Simulation summary

When orthorhombic CrSeI in Pmmn is calculated with r2SCAN+rVV10 fit to orders, Monte Carlo, the ordering temperature by the fit to orders is 226 K.